DFT results

Bi1 O8 Sb3 in #5 | r²SCAN+D3(BJ)-ATM (remark: doubtful: it includes the strain energy of another functional's geometry) | formation energy referenced to the C2/c phases of BiO₂ and SbO₂: -116.7 meV/atom
Bi3 O8 Sb1 in #2 | r²SCAN+D3(BJ)-ATM (remark: doubtful: it includes the strain energy of another functional's geometry) | formation energy referenced to the C2/c phases of BiO₂ and SbO₂: -107.6 meV/atom